{"formula": "Bi2Ga3SbSe6Te3", "sg": "P31m", "xc": "HSE06+D3(BJ)", "remark": "doubtful: it includes the strain energy of another functional's geometry", "alloy formation enthalpy from the P3m1 parent compounds GaSbSe2Te and GaBiSe2Te [meV atom⁻¹]": -0.276}